Simulation summary

orthorhombic MgPt5 (space group Cmmm), interstitial He atom (He_i) by r²SCAN -> binding energy of one added He atom -3.75 eV, volume that one added He atom takes up 8.4 Å³, change of the cell's net moment with one He atom added 0.00 μB
Sc6IrO12 (space group R-3), interstitial He by r²SCAN -> binding energy of one added He atom -1.23 eV, volume that one added He atom takes up 2.6 Å³, change of the cell's net moment with one He atom added 0.00 μB
orthorhombic ordered Hg0.25Zn0.75O (space group Pmn2_1), interstitial He atom (He_i) by r²SCAN -> binding energy of one added He atom -1.00 eV, volume that one added He atom takes up 2.7 Å³, change of the cell's net moment with one He atom added 0.00 μB
ZrAl3-type MgPd3, interstitial He atom (He_i) by r²SCAN -> binding energy of one added He atom -3.04 eV, volume that one added He atom takes up 8.7 Å³, change of the cell's net moment with one He atom added 0.00 μB
Hf2S (space group P63/mmc), interstitial He by r²SCAN (remark: in a cell of 18 atoms) -> binding energy of one added He atom -2.97 eV, volume that one added He atom takes up 6.8 Å³
MnNi5 (space group Cmmm), interstitial He by r²SCAN -> binding energy of one added He atom -4.44 eV, volume that one added He atom takes up 8.6 Å³, change of the cell's net moment with one He atom added 0.34 μB
rhombohedral Hf4CN3 (space group R-3m), interstitial He atom (He_i) by r²SCAN -> binding energy of one added He atom -4.13 eV, volume that one added He atom takes up 5.4 Å³, change of the cell's net moment with one He atom added 0.00 μB
orthorhombic HfNb2C2 (space group Immm), interstitial He atom (He_i) by r²SCAN -> binding energy of one added He atom -2.91 eV, volume that one added He atom takes up 5.1 Å³, change of the cell's net moment with one He atom added 0.00 μB
orthorhombic YRuO3 (space group Pnma), interstitial He atom (He_i) by r²SCAN -> binding energy of one added He atom -1.88 eV, volume that one added He atom takes up 3.5 Å³, change of the cell's net moment with one He atom added 0.00 μB
orthorhombic HfP2 (space group Pnma), interstitial He atom (He_i) by r²SCAN (remark: in a cell of 24 atoms) -> binding energy of one added He atom -2.95 eV, volume that one added He atom takes up 6.2 Å³
orthorhombic V4Ge2C (space group Pbam), interstitial He atom (He_i) by r²SCAN -> binding energy of one added He atom -3.14 eV, volume that one added He atom takes up 6.0 Å³, change of the cell's net moment with one He atom added 0.00 μB
tetragonal Sr2Pt4Si2As (space group I-4m2), interstitial He atom (He_i) by r²SCAN -> binding energy of one added He atom -1.16 eV, volume that one added He atom takes up 4.6 Å³, change of the cell's net moment with one He atom added 0.00 μB
Ca2ScO3 (space group Immm), interstitial He by r²SCAN -> binding energy of one added He atom -2.07 eV, volume that one added He atom takes up 6.0 Å³, change of the cell's net moment with one He atom added 0.00 μB
tetragonal TlTb5Te4 (space group I4/m), interstitial He atom (He_i) by r2SCAN+rVV10 (remark: 4f moments left out) -> binding energy of one added He atom -1.60 eV, volume that one added He atom takes up 9.6 Å³, change of the cell's net moment with one He atom added 0.00 μB
L12 Cu3Al (space group Pm-3m), interstitial He atom (He_i) by r²SCAN -> binding energy of one added He atom -4.27 eV, volume that one added He atom takes up 11.9 Å³, change of the cell's net moment with one He atom added 0.00 μB
triclinic Fe3Al2Si3 (space group P-1), interstitial He atom (He_i) by r²SCAN -> binding energy of one added He atom -3.26 eV, volume that one added He atom takes up 6.3 Å³, change of the cell's net moment with one He atom added 0.00 μB